crystal & functional & remark & E_m of the Ag–vacancy complex on Mo sites, ∥ [1-10] [eV] & E_m of the Ag–vacancy complex on Mo sites, ∥ [11-2] [eV] & diffusion barrier of the Ag interstitial or interstitialcy along [1-10] [eV] & diffusion barrier of the Ag interstitial or interstitialcy along [11-2] [eV] \\
\hline
Ag GB diffusion in bcc Mo (along the Σ3(111)[1-10] STGB) & PBEsol & the same calculation in r2SCAN missed its lab check & 1.27 & 1.27 & 1.35 & 1.35 \\